Compound, Space group, Case, Functional, Remark, "SHR in charge state -1, from the geometry of charge state -2", "Effective phonon energy ħΩ in charge state -1, along the -1/-2 configuration coordinate [meV]", "Effective phonon energy ħΩ in charge state -2, along the -1/-2 configuration coordinate [meV]"
cubic yttria, "Ia3̄, No. 206", "point defect Zn(Y), at the Y site with 6 O neighbors (average distance 2.28 Å), spin moment 0 μB in the -1 charge state and 1 μB in the -2 charge state", DFT-r2SCAN, it has rearranged away from the named sites; one charge is never the lowest (negative U); one vibration describes it poorly; one charge would lose its carrier to a band; such values missed their lab check, 75, 20, 19